Compound; Symmetry; System; Method; Remark; Mean electron effective mass [m_e]
cubic Li8S3O; Pm-3m, No. 221; +1.5% biaxial strain in the (001) plane; r²SCAN; -; 0.47
tetragonal Ca2PbMnO6; I4/m, No. 87; -; GGA-PBE; doubtful; 0.36
orthorhombic Ba2SrTi3O9; Cmmm, No. 65; -; PBE+U; -; 0.66
orthorhombic Cd2ZnSeTe2; Imm2, No. 44; -; WC; -; 0.06